Calculated properties

1. cubic Y2O3 in Ia-3, cubic, vacancy-assisted diffusion of substitutional nitrogen on oxygen sites, path: the lowest for long-range travel, charge -1: DFT (PBEsol) (remark: not checked against measurements) migration barrier 2.09 eV
2. V2AlC in P63/mmc, Ge migration by the vacancy mechanism, on Al's site, paired with a vacancy of Al: RPBE on r2SCAN geometries (remark: the same calculation in r2SCAN missed its lab check; diffusion in real samples may be far faster) activation energy of diffusion with equilibrium vacancies (against bulk Al) 3.21 eV
3. bare tetragonal SrTiO3(001), SrO-ended, recoil ejection of O from the surface, kick along the outward normal to the O atom, which has 1 O-Ti and 4 O-Sr bonds to the surface and is outermost, 1.21 nm² cell at 0 K: HSE06 on r2SCAN geometries (remark: not checked against measurements) frozen-atom removal energy (to take neutral O far away with every atom frozen) 8.30 eV
4. bare (100) face of Si with tilted dimers in p(2×2) periodicity, one impact of a neutral 50 eV Ar atom, off-normal angle 30°, line of incidence missing the top Si by 0.69 Å and Si at 1.4 Å below the top by 1.27 Å, substrate at 0 K, z measured downward from the highest host atom, z < 0 above: r2SCAN molecular dynamics (remark: one trajectory, not a mean) distance from the projectile to its nearest atom (at 0.8 fs) 3.75 Å, distance from the projectile to its nearest atom (at 5 fs) 3.11 Å, distance from the projectile to its nearest atom (at 9.2 fs) 2.49 Å, distance from the projectile to its nearest atom (at 13.5 fs) 1.90 Å, distance from the projectile to its nearest atom (at 18.1 fs) 1.44 Å, distance from the projectile to its nearest atom (at 19.1 fs) 1.41 Å
5. melt-quenched amorphous InGaZnO4 (quench rate 3 K/ps), O atom (neighbours Ga at 1.83 Å (which has 4 O), Ga at 1.84 Å (4 O), In at 2.33 Å (4 O); 3.62 Å from the defect) at an O vacancy (charge 0; the missing O was bonded to 1 In, 1 Ga and 1 Zn; nearest metals Zn at 1.5 Å, In at 1.6 Å, Ga at 2.6 Å, Ga at 3.3 Å and In at 3.7 Å), spectral broadening 1 eV, measured ZnO peak used as the energy calibration standard: r2SCAN with half a core hole (remark: such values missed their lab check; a learned potential made the glass) onset of the O K-edge absorption (where the cross-section reaches 0.25 Mb) 532.20 eV, centroid of the O K-edge absorption (over 528 to 548 eV) 539.06 eV, peak energy of the O K-edge absorption (1st of 3 peaks) 534.9 eV, peak energy of the O K-edge absorption (2nd of 3 peaks) 538.6 eV, peak energy of the O K-edge absorption (3rd of 3 peaks) 543.2 eV
6. hydroxylated (101) face of α-cristobalite (SiO2) bearing 4.9 Q³ silanols per nm², etch step (*NH)SiF3 + HF(g) + H2O(g) → *NH2 + H2O(g) + SiF4(g) (HF breaking the last Si-N back bond, with H2O as the proton's relay), periodic slab with a lateral area of 1.63 nm²: HSE06-D3(BJ)//r2SCAN+rVV10 with a ωB97M-V cluster correction (remark: not checked against measurements; the reference surface relaxed to a lower form) reaction energy (from the separated reactants to the separated products) -0.47 eV, reaction energy (from the separated reactants to the adsorbed products, before desorption) -1.20 eV
7. splitting of chemisorbed CH2CHCHC into adsorbed CHCHCHC and a hydrogen adatom on Al-terminated Ni2Al3(10-11): optB88-vdW//rev-vdW-DF2 (remark: the same calculation in rev-vdW-DF2 missed its lab check) activation barrier from the adsorbed reactant 0.88 eV
8. conversion of adsorbed Si2H6 and adsorbed chlorine into adsorbed SiH3SiH2 and adsorbed HCl on Co/Si-terminated CoSi2(110): harmonic transition-state theory on r2SCAN+rVV10//rev-vdW-DF2 (remark: the same calculation in rev-vdW-DF2 missed its lab check on barriers; a bond is so stretched that an adsorbate may be little more than its pieces; only an estimate, as no saddle converged; a reactant or product has no intact minimum) log10 of the backward rate constant in s⁻¹ (300 °C, per site at unit coverages) -3.1
9. monoclinic Ga2O3, beryllium–beryllium complex (Be_Ga–Be_Ga), charge -1, spin 1/2, on the Ga site with 4 O at a mean 1.84 Å and the Ga site with 4 O at a mean 1.84 Å, about Cs symmetry, nucleus: O with 1 Be at 1.64 Å and 2 Ga at 1.90 to 1.93 Å, 2.7 Å from the atom with the most spin, mean of 2 alike: r2SCAN on HSE06 geometries (remark: in a test radical the isotropic part was over 25% off the all-electron value) isotropic ¹⁷O hyperfine coupling a -3.42 MHz, axial ¹⁷O hyperfine coupling b (A∥ = a + 2b) -5.29 MHz
10. LiF surface with (100) orientation, ligand transfer F* + AlCl(CH3)2 → Cl* + AlF(CH3)2, which hands Cl to a top Li atom (originally bonded to 5 F), lateral cell area of 1.18 nm²: ωB97M-V//r2SCAN+rVV10 (remark: r2SCAN+rVV10 missed its lab check on barriers; no saddle was found) activation barrier (from the adsorbed state) 1.42 eV
11. amorphous-phase Hf2Si2O5N2, reaction Si-N + HBr → Si-Br + H-N of one molecule with one Si-N bond, cleavage of one typical 1.72 Å bond between the attacked Si (bonded to 2 O, 2 N) and N (bonded to 3 Si, at 109° and 128° to the cleaved bond): r2SCAN+rVV10 (remark: this method missed its lab check on reaction energies; a learned potential made the glass; other bonds change too; the search is unsure in glasses with a metal; the molecule splits at another bond first; the attacked bond doesn't fully break) reaction energy (from the free gas and the empty glass, negative if favourable) 1.15 eV
12. elementary step cyclo[C(CO)CHCHCHCH]* → cyclo[CCHCHCHCH]* + CO* over Rh(100): optB88-vdW//rev-vdW-DF2 (remark: not checked against measurements) reaction energy (each species adsorbed separately) -0.14 eV